{"compound": "ordered In0.5Al0.5P0.25As0.75", "space_group": "Cmm2, #35", "system": "biaxially strained by -3% in the (001) plane", "method": "HSE06", "maximum distance from In to its first-shell neighbors [angstrom]": 2.592, "out-of-plane strain ε_⊥ for the (001) orientation [%]": 3.007}